r2SCAN meta-GGA predicts that PtNi4Al5 in P4/m has a volume of 12 Å³ per atom.